Ra2SrCd6As6 [P-31m] / hybrid DFT (HSE06) / energy of mixing ΔE_mix (reference states: RaCd2As2 and SrCd2As2, both in space group P-3m1) 10.06 meV atom⁻¹